{"formula": "Sr2IrCuAl4", "sg": "Amm2", "xc": "r2SCAN", "DOS at the Fermi level [per eV per atom]": 0.45}